RbKHfO2(O2) [P21/c] by r2SCAN -> K0 45 GPa